Calculated properties

We ran PBEsol on V3W5 (Im-3m) and found that its electronic density of states near the Fermi level (within about 0.4 eV) is 0.620 states/eV per atom.